Computed values

PBEsol predicts that a neutral Nb vacancy in TaNbO5 (space group Pmm2) (28-atom cell, from the pure elements) (remark: doubtful: it includes the strain energy of another functional's geometry) has a formation energy of 12.74 eV.
MACE-MPA-0 (machine-learned potential) gives a neutral Fe-site vacancy (next to 2 Fe and 6 Mn) in Mn3Fe5 (space group Im-3m) (32-atom supercell, Fe-rich conditions) a formation energy of 1.56 eV.
LDA predicts that a neutral Mg-site vacancy in MgZn3O4 (space group Amm2) (32-atom simulation cell, with respect to the elemental phases) (remark: doubtful: it includes the strain energy of another functional's geometry) has a formation energy of 8.42 eV.
LAK predicts that a neutral C-site vacancy (site 2 of 2) in 4H-SiC (32-atom supercell, C-rich conditions) (remark: doubtful: it includes the strain energy of another functional's geometry) has a formation energy of 5.08 eV.
PBE predicts that a neutral Hg-site vacancy in Hg3Li (space group P6_3/mmc) (24-atom supercell, Li-rich conditions) has a formation energy of 0.10 eV.
MACE-MPA-0 (machine-learned potential) gives a neutral Sc vacancy (site 1 of 2) in ScInN2 (space group P-3m1) (36-atom cell, from the pure elements) a formation energy of 6.24 eV.
PBEsol predicts that neutral O in an interstitial position in hexagonal-diamond Ge (+1.2% biaxial (0001) strain, 36-atom supercell, elemental reference states) has a formation energy of -1.47 eV.
PET-OMat-S (machine-learned potential) gives neutral S on the Se site in Zn2SSe (space group R3m) (28-atom simulation cell, with respect to the elemental phases) a formation energy of -0.24 eV.